{"formula": "dissociative electron ionisation of an isolated InBr3(C2H4) molecule giving neutral InBr2(C2H4), Br⁺ and 2 outgoing electrons", "xc": "B2GP-PLYP-D3(BJ)//ωB97X-D3(BJ)", "remark": "not checked against measurements", "thermodynamic threshold energy at 0 K [eV]": 14.97}
{"formula": "SnCl4 adsorbed on α-cristobalite SiO2(101) with 2.4 OSiMe3 and 2.4 OH per nm²", "case": "coverage 0.61 per nm², intact", "xc": "rev-vdW-DF2//r²SCAN+rVV10", "remark": "not checked against measurements; distant slab atoms move, so it may depend on the cell's size; one of several forms of this termination", "adsorption energy (negative if bound) [eV]": -0.40}
{"formula": "amorphous In-Ga-Zn oxide (In:Ga:Zn = 2:1:2)", "case": "O atom (bonded to 2 In, 1 Ga and 1 Zn; 3.78 Å from the defect) at an O vacancy holding two H (charge +2; as one H on metal and a hydroxyl; the missing O was bonded to 1 In, 1 Ga and 2 Zn; nearest metals Zn at 1.8 Å, Zn at 2.0 Å, Ga at 2.2 Å, In at 2.9 Å and Zn at 3.3 Å)", "xc": "r2SCAN meta-GGA", "remark": "not checked against measurements; a learned potential made the glass; without the cell's charged background, about 0.2 eV higher per unit of positive charge; with the core hole its sign may differ", "initial-state oxygen 1s core-electron binding energy minus its mean value in the film without defects [eV]": 0.38, "O 1s binding energy shift in the initial-state approximation, relative to the same atom without the defect [eV]": 0.00}
{"formula": "polar orthorhombic (Pca21) Hf0.5Zr0.5O2 with La on 6.25% of the cation sites and Ta on 6.25% of the cation sites", "case": "(001) film at 0% biaxial strain, one quasi-random Hf14Zr14La2Ta2O64 cell", "xc": "DFT (PBEsol)", "remark": "not checked against measurements", "mean strain-clamped static permittivity, electronic plus ionic": 26.4, "static dielectric constant perpendicular to the film plane at constant strain": 26.9, "direction-averaged optical permittivity": 5.37, "low-frequency dielectric constant along [100], the long axis, at constant strain": 22.8, "clamped static relative permittivity along b": 29.4, "static dielectric constant along the polar c axis at fixed strain": 26.9}
{"formula": "SiGe (F-43m) with In replacing 0.926% of the Ge atoms (2.2×10²⁰ cm⁻³)", "case": "chemically ordered alloy, periodic neutral impurities, r2SCAN lattice of the undoped host, spin-orbit coupling neglected", "xc": "TASK on r²SCAN geometries", "remark": "not checked against measurements", "EV − EF [eV]": 0.141, "EC − EF [eV]": 1.194}
{"formula": "cubic AsIn", "sg": "F-43m", "case": "As-site Sn, 1×10²⁰ cm⁻³ of defects in the -1 charge state, neglecting phonon-carrier scattering", "xc": "r²SCAN + T-matrix and Boltzmann transport", "remark": "this method missed its lab check on dopants that give free carriers; the defect's scattering is probably a little low; the host's gap nearly or wholly closes in this functional", "lattice thermal conductivity suppression (1 − κL/κL,0) at 300 K [%]": 30, "1/κ_defective − 1/κ_pristine at 300 K [m K/kW]": 18}
{"formula": "Ru at the Σ11 (332)[1-10] symmetric tilt grain boundary in fcc Cu", "case": "one solute atom per 1.20 nm²", "xc": "r2SCAN meta-GGA", "remark": "only its sign was checked against measurements", "solute-induced change in the work of separation per solute atom in the Rice-Wang model, lowest-energy site on either fracture surface (negative = embrittling) [eV]": 0.10, "ΔW_sep (solute at its lowest-energy fracture-surface site) [J m⁻²]": 0.01}
{"formula": "Br-covered Ge(111)", "case": "reaction H(g) + Br* → HBr(g) (abstraction by a radical) at a surface Ge atom, 1.25 nm² cell", "xc": "rev-vdW-DF2//r²SCAN+rVV10", "remark": "r2SCAN+rVV10 missed its lab check on barriers; no saddle was found", "energetic span δE, max(Ej − Ei) with state j after state i, desorption included [eV]": 0.36}